crystal  space group  theory  remark  result
LaCrSeO6  P-31c  r2SCAN+U  -  net magnetic moment μ 0.00 μB per atom
FrCl4F  C2/m  r2SCAN+rVV10  -  principal EFG component V_zz at the Fr site -28.4 ×10²¹ V/m²; η of the EFG at Fr 0.35; principal EFG component V_zz at the F site 16.3 ×10²¹ V/m²; η of the EFG at F 0.03
TlIn₄Cl₅  I4/m  r2SCAN+rVV10  -  distance between the nearest indium and chlorine atoms 3.08 Å; distance between the nearest thallium and chlorine atoms 3.16 Å
CeU2O7  C2/m  r2SCAN+U  -  spacing between the uppermost valence band and the next one of like spin 0.00 eV
Sc2Pt3Ge2  Pbam  r2SCAN  -  Fermi-level density of states 0.23 per eV per atom
ordered Cs₀.₂Na₀.₈Br  C2/m  r2SCAN+rVV10 shifted to the HSE06 gap  -  threshold energy for direct absorption of 1 per micrometer 5.25 eV; theoretical absorption edge offset above E_g 0.04 eV; threshold energy for direct absorption of 10 per micrometer 6.35 eV; α_dir(589 nm) 0.00 per μm; limiting efficiency of a 0.5-micrometre-thick solar cell based on the direct absorption spectrum 0.0 %
CsK₂BiI₆  R3  r2SCAN+rVV10  -  mean Bader effective charge Q_B of Cs 0.83 e; mean Bader effective charge Q_B of K 0.83 e; mean Bader effective charge Q_B of Bi 1.24 e; mean Bader effective charge Q_B of I -0.62 e
Zr₃CBi  Cmcm  r2SCAN  metallic, and in good metals electrons carry most of the heat  bulk/shear modulus ratio 1.93; P-wave velocity V_P 5.01 km/s; shear-wave speed c_s 2.77 km/s; Debye velocity 3.09 km/s; Debye temp. 342 K; minimum lattice thermal conductivity 0.81 W m⁻¹ K⁻¹
ZrFe3Ge2  P63/mmc  r2SCAN  -  average volume of zirconium atoms by Bader partitioning 15.1 Å3; average volume of iron atoms by Bader partitioning 12.2 Å3; average volume of germanium atoms by Bader partitioning 18.0 Å3
Ba₂Au₃InBi₄  P-4m2  r2SCAN+rVV10  metallic, and in good metals electrons carry most of the heat  bulk/shear modulus ratio 4.54; P-wave velocity V_P 2.68 km/s; shear-wave speed c_s 1.11 km/s; Debye velocity 1.25 km/s; Debye temp. 120 K; minimum lattice thermal conductivity 0.28 W m⁻¹ K⁻¹
Sr3Au4  Immm  r2SCAN  -  λ_dip (reflectance) 550 nm; reflectivity at the dip wavelength 42 %
SrLaAu2Ge2  Imm2  r2SCAN  -  reflectivity (450 nm) 35 %; reflectivity (550 nm) 44 %; reflectivity (633 nm) 52 %; reflectivity (650 nm) 53 %